Simulation summary

[r2SCAN+rVV10 with HSE06 band edges] monoclinic GaPoBr (space group P21/c), vacant polonium site (Va(Po)), growth conditions most conducive to defect formation (remark: further charges may be stable): formation energy with Fermi level at valence band top (charge +2) = 0.27 eV, formation energy with Fermi level at valence band top (charge 0) = 1.50 eV, formation energy with Fermi level at valence band top (charge -2) = 4.98 eV
[r2SCAN with HSE06 band edges] tetragonal SrHfO3 (space group I4/mcm), Cl on O's site, site 4a at 0 0 0.25 (remark: The perfect crystal gains by a distortion that a defect or a carrier set off in another calculation, so it is probably unstable at 0 K, and these numbers are for the undistorted form): transition level above valence band (+1/0) = 5.71 eV, transition level below conduction band (+1/0) = 0.01 eV
[r2SCAN+rVV10 with HSE06 band edges] monoclinic Al2InSb3 (space group Cc), oxygen incorporated on the antimony sublattice (O(Sb)), 4a (0.13, 0.09, 0.39), allowed μi giving the lowest defect ΔHf (remark: further charges may be stable): formation energy with Fermi level at valence band top (charge +1) = 2.61 eV, formation energy with Fermi level at valence band top (charge -1) = 3.37 eV, formation energy with Fermi level at valence band top (charge -2) = 4.88 eV, formation energy with Fermi level at valence band top (charge -3) = 6.36 eV
[HSE06] alpha-GaN, iron–lithium defect pair (Fe(Ga)–Li(Ga)): binding energy (positive if they attract) (Fe_Ga(0) + Li_Ga(+1) → Fe_Ga–Li_Ga(+1)) = 0.41 eV, binding energy (positive if they attract) (Fe_Ga(0) + Li_Ga(0) → Fe_Ga–Li_Ga(0)) = 0.32 eV, binding energy (positive if they attract) (Fe_Ga(0) + Li_Ga(-1) → Fe_Ga–Li_Ga(-1)) = 0.26 eV, binding energy (positive if they attract) (Fe_Ga(0) + Li_Ga(-2) → Fe_Ga–Li_Ga(-2)) = 0.09 eV
[DD-RSH-CAM] MgZnSe2 (space group I-42d), Li on Zn's site (remark: further charges may be stable): transition level above valence band (+1/-1) = 0.64 eV, transition level below conduction band (+1/-1) = 3.20 eV
[r2SCAN+U] (010)-oriented orthorhombic MoBaOF4 surface (space group Pbcm), terminated by 3 F, with Ba beneath: surface energy = 0.4 J/m²
[r2SCAN with HSE06 band edges] ferroelectric orthorhombic ZrO2, arsenic incorporated on the oxygen sublattice (As(O)), 4a (0.13, 0.43, 0.36), allowed μi giving the lowest defect ΔHf (remark: further charges may be stable): formation energy with Fermi level in mid gap = 4.56 eV
[HSE06] hexagonal WSi2 (space group P6222), phosphorus incorporated on the silicon sublattice (P(Si)): transition level above valence band (+1/0) = 0.44 eV, transition level below conduction band (+1/0) = 0.00 eV
[r2SCAN] WMo3 (space group Immm), (011) surface, ending in half a plane of Mo over Mo and W: tensile surface stress averaged over directions = 3.6 N/m
[r2SCAN] hexagonal La4NS3Cl3 (space group P63mc), neutral vacant lanthanum site (Va(La)), Wyckoff position 6c at (0.2, 0.8, 0.46), La-rich limit: unrelaxed formation energy = 10.86 eV, change of net moment = 1 μB
[r2SCAN] (10-11)-oriented trigonal Al2SrH2 surface (space group P-3m1), H-terminated, with Al beneath: work function = 3.8 eV
[r2SCAN+rVV10] (011)-oriented orthorhombic AgLaBaSe3 surface (space group Cmcm), Ag-terminated, with Se beneath, from the bulk band edges: ionization energy = 5.6 eV